When Ga on Si's site next to Mg on Si's site in 4H-SiC in P63mc (4H polytype, charge -1, spin 1, on the hexagonal site of Si and the quasi-cubic site of Si, about C1 symmetry, nucleus: Si with 4 C at 1.85 to 1.89 Å, 5.02 Å from the atom with the most spin) is calculated with PBEsol on HSE06 geometries (remark: the ground state is unsure), the Voronoi atomic spin population ρ is 0.007 electrons. We ran r2SCAN on HSE06 geometries on the Nb–In complex (Nb_Hf–In_Hf) in monoclinic HfO2 (charge +1, spin 1/2, about C1 symmetry, nucleus: Hf with 7 O at 2.04 to 2.20 Å, 2.14 Å from the atom with the most spin) and found that its Voronoi atomic spin population ρ is -0.015 electrons.